Task: estimate the r²SCAN+rVV10 result for the Ba-In-Bi compound BaIn3Bi (I4mm).
Answer: states at the Fermi level 0.37 per eV per atom

Q: What does r²SCAN give for CaSc4Se5 (calcium scandium selenide) (C2/m)?
A: The states at the Fermi level is 0.48 per eV per atom.

Task: estimate the r²SCAN result for the Cu-Ga compound CuGa6 (Cmcm).
Answer: states at the Fermi level 0.35 per eV per atom

Q: What does r²SCAN give for the V-Mn-Ni compound V4Mn3Ni (Pmmm)?
A: The states at the Fermi level is 0.69 per eV per atom.